r2SCAN+rVV10 gives tetragonal (P42/nmc) ZrO2 with Sc on 12.5% of the cation sites and W on 6.25% of the cation sites (stress-free, one quasi-random Zr26Sc4W2O64 cell) (remark: not checked against measurements) a Hill-averaged bulk modulus of 186 GPa and a polycrystalline shear modulus in the Hill approximation of 68 GPa.